Calculated properties

r2SCAN meta-GGA predicts that Mg2CuSi2 (space group C2/m) has an absorption of a small sphere in water (400 to 700 nm) of 8.0 μm²/μm³ and an absorption of a small sphere in water (700 to 1350 nm) of 6.6 μm²/μm³.

r2SCAN+rVV10 predicts that Ta2PtTe6 (space group C2/m) has an absorption of a small sphere in water (400 to 700 nm) of 11 μm²/μm³ and an absorption of a small sphere in water (700 to 1350 nm) of 3.6 μm²/μm³.

r2SCAN meta-GGA predicts that YNi3CuAl (space group P2/m) has an absorption of a small sphere in water (400 to 700 nm) of 21 μm²/μm³ and an absorption of a small sphere in water (700 to 1350 nm) of 4.9 μm²/μm³.

r2SCAN meta-GGA gives Ba3Pt4Zn7 (space group C2/m) an absorption of a small sphere in water (400 to 700 nm) of 24 μm²/μm³ and an absorption of a small sphere in water (700 to 1350 nm) of 6.4 μm²/μm³.

r2SCAN meta-GGA predicts that MgNi3Al2 (space group P4/mmm) has an absorption of a small sphere in water (400 to 700 nm) of 23 μm²/μm³ and an absorption of a small sphere in water (700 to 1350 nm) of 6.9 μm²/μm³.

r2SCAN meta-GGA gives Pt4B (space group I41/amd) an absorption of a small sphere in water (400 to 700 nm) of 20 μm²/μm³ and an absorption of a small sphere in water (700 to 1350 nm) of 4.4 μm²/μm³.

r2SCAN meta-GGA gives YSc3Pd2 (space group Pmc21) an absorption of a small sphere in water (400 to 700 nm) of 21 μm²/μm³ and an absorption of a small sphere in water (700 to 1350 nm) of 6.3 μm²/μm³.

r2SCAN meta-GGA gives D0a MoNi3 an absorption of a small sphere in water (400 to 700 nm) of 6.6 μm²/μm³ and an absorption of a small sphere in water (700 to 1350 nm) of 2.5 μm²/μm³.

r2SCAN meta-GGA predicts that Hf6NiSi2 (space group P-62m) has an absorption of a small sphere in water (400 to 700 nm) of 14 μm²/μm³ and an absorption of a small sphere in water (700 to 1350 nm) of 5.0 μm²/μm³.

r2SCAN meta-GGA predicts that C14 CaAl2 (space group P63/mmc) has an absorption of a small sphere in water (400 to 700 nm) of 16 μm²/μm³ and an absorption of a small sphere in water (700 to 1350 nm) of 4.9 μm²/μm³.

r2SCAN meta-GGA predicts that Co3Ni (space group P63/mmc) has an absorption of a small sphere in water (400 to 700 nm) of 10 μm²/μm³ and an absorption of a small sphere in water (700 to 1350 nm) of 3.7 μm²/μm³.

r2SCAN meta-GGA gives YScIr (space group C2/m) an absorption of a small sphere in water (400 to 700 nm) of 17 μm²/μm³ and an absorption of a small sphere in water (700 to 1350 nm) of 5.5 μm²/μm³.

r2SCAN meta-GGA gives LaNiC2 (space group Amm2) an absorption of a small sphere in water (400 to 700 nm) of 14 μm²/μm³ and an absorption of a small sphere in water (700 to 1350 nm) of 6.3 μm²/μm³.

r2SCAN meta-GGA predicts that Sc5Mg2Rh2Pt (space group P4/mbm) has an absorption of a small sphere in water (400 to 700 nm) of 21 μm²/μm³ and an absorption of a small sphere in water (700 to 1350 nm) of 5.3 μm²/μm³.

r2SCAN meta-GGA gives Sc6TeSe3S2 (space group C2/m) an absorption of a small sphere in water (400 to 700 nm) of 31 μm²/μm³ and an absorption of a small sphere in water (700 to 1350 nm) of 8.7 μm²/μm³.

r2SCAN meta-GGA gives ScNb2Al4 (space group I4/mmm) an absorption of a small sphere in water (400 to 700 nm) of 15 μm²/μm³ and an absorption of a small sphere in water (700 to 1350 nm) of 5.5 μm²/μm³.